{"formula": "CdF8RbSr2", "sg": "Pmmm, orthorhombic", "xc": "HSE", "calculated Eg (direct) [eV]": 2.44}
{"formula": "Cs3V2Br9", "sg": "P63/mmc", "xc": "HSE", "calculated Eg (direct) [eV]": 2.43}
{"formula": "F10Sr3Zr", "sg": "Cmcm, orthorhombic", "xc": "HSE", "calculated Eg (direct) [eV]": 8.22, "bandgap calculated with spin–orbit coupling (SOC) [eV]": 8.22}
{"formula": "H9N2O4P", "sg": "P2_1/c, monoclinic", "xc": "HSE", "calculated Eg (direct) [eV]": 6.85, "bandgap calculated with spin–orbit coupling (SOC) [eV]": 6.85}
{"formula": "Mo2S6W", "sg": "P3m1, trigonal", "xc": "HSE", "calculated Eg (direct) [eV]": 1.92, "bandgap calculated with spin–orbit coupling (SOC) [eV]": 1.44, "calculated lowest direct bandgap including spin-orbit interaction [eV]": 1.65}
{"formula": "AsNiO2", "sg": "P1, triclinic", "xc": "r²SCAN+U", "calculated Eg (direct) [eV]": 1.40}
{"formula": "ordered Mg0.5Cd0.5Te", "sg": "Pmn2_1, orthorhombic", "xc": "HSE", "calculated Eg (direct) [eV]": 2.35, "bandgap calculated with spin–orbit coupling (SOC) [eV]": 2.10, "calculated lowest direct bandgap including spin-orbit interaction [eV]": 2.10}
{"formula": "Cl8CuGa2Rb", "sg": "P-3, trigonal", "xc": "HSE", "calculated Eg (direct) [eV]": 3.65, "bandgap calculated with spin–orbit coupling (SOC) [eV]": 3.61}